DFT results

Ba₃Mn₄Bi₈ (P1̄) | DFT-PBE | unit-cell parameter a: 7.048 Å | length of lattice vector b: 7.066 Å | unit-cell edge length c: 10.17 Å
LiCoHf₂F₁₁ (C2/m) | PBE+U | unit-cell parameter a: 8.896 Å | length of lattice vector b: 6.642 Å | unit-cell edge length c: 7.811 Å | lattice parameter β (conventional cell): 116.9 degrees
FePb₂SbO₆ (P4/mmm), at 4 gigapascals | DFT-PBE | unit-cell parameter a: 5.680 Å | unit-cell edge length c: 3.988 Å | ρ: 8.879 g/cm^3 | average nearest-neighbor distance: 2.154 Å | mean distance d_avg of the 6 nearest atoms from the Fe site: 2.023 Å
copper (Cu) (I4/mmm) | DFT-PBEsol | unit-cell parameter a: 2.920 Å | unit-cell edge length c: 2.696 Å | ρ: 9.181 g/cm^3 | average nearest-neighbor distance: 2.466 Å [measured: Cu (Fm-3m): density = 8.96 g/cm³ (at STP)]